We ran r2SCAN on Co replacing Si at the (131) twin boundary in C54-phase TiSi2 (one solute atom per 0.73 nm², substituted for Si lying 3.2 Å from the boundary plane, a and c taken as the shortest and longest axes) (remark: not checked against measurements) and found that its energy change on moving the solute from a substitutional site in bulk TiSi2 to the segregation site is -0.39 eV.
When the Si→Cl substitution at the coincident-site-lattice interface of C54 TiSi2(001) and TiN(111) with N termination (1.38 nm² per solute atom, 7:19 coincidence of surface unit cells, 4.2° in-plane rotation, strain in TiN of -3.1% and -3.6%, a-axis shortest and c-axis longest) is calculated with RPBE (remark: not checked against measurements; an idealized interface, with no sites tried inside the TiN; may depend strongly on the coverage), the min E_seg vs. substitutional solute in bulk TiSi2 (E_seg < 0: segregation favored) is -1.86 eV.
We ran r2SCAN on an atom of cobalt in place of silicon at the coherent boundary between the (001) face of C54 TiSi2 and the O-terminated (0001) face of α-quartz SiO2 (substituting for Si 1.3 Å from the interface plane, 1 solute per 0.59 nm², 1:1 surface-cell match, 0.1° rotation, SiO2 strained -2.9% and -3.4%, a < b < c setting) (remark: not checked against measurements; an idealized interface, with no sites tried inside the SiO2) and found that its energy change on moving the solute from a substitutional site in bulk TiSi2 to the segregation site is -1.39 eV.
We ran r2SCAN on the C54 TiSi2(001)/Ru(0001) coincidence interface with P at a substitutional Ti site (substituting on the most open Ti site, one solute atom per 0.79 nm², matched at 1:3 surface cells, rotated by 29.9°, Ru strained by 2% and 1.4%, with a the shortest axis and c the longest) (remark: not checked against measurements; an idealized interface, with no sites tried inside the Ru) and found that its energy change on moving the solute from a substitutional site in bulk TiSi2 to the segregation site is -0.51 eV.
We ran r2SCAN on Cl in place of Si at the coincidence-lattice heterointerface of C54 TiSi2(001) and body-centred cubic Ta(110) (substituting for Si 3.1 Å from the interface plane, one solute atom per 1.18 nm², matched at 6:15 surface cells, rotated by 10.7°, Ta strained by 1.6% and 0.2%, with a the shortest axis and c the longest) (remark: not checked against measurements; an idealized interface, with no sites tried inside the Ta) and found that its energy change on moving the solute from a substitutional site in bulk TiSi2 to the segregation site is -0.92 eV.
We ran r2SCAN on As substituting for Si at the coincidence interface of C54 TiSi2(001) with N-terminated wurtzite AlN(000-1) (one solute atom per 0.79 nm², matched at 4:9 surface cells, rotated by 0.1°, AlN strained by 2.5% and 1.9%, with a the shortest axis and c the longest) (remark: not checked against measurements; an idealized interface, with no sites tried inside the AlN) and found that its min E_seg vs. substitutional solute in bulk TiSi2 (E_seg < 0: segregation favored) is -0.32 eV.
When Ni substituting for Ti at the coincidence interface of C54 TiSi2(001) with Si-terminated 3C-SiC(111) (substituting on the most compressed Ti site, one solute atom per 0.59 nm², matched at 3:7 surface cells, rotated by 10.7°, SiC strained by 1.6% and 1%, with a the shortest axis and c the longest) is calculated with r2SCAN (remark: not checked against measurements; an idealized interface, with no sites tried inside the SiC), the energy change on moving the solute from a substitutional site in bulk TiSi2 to the segregation site is -0.44 eV.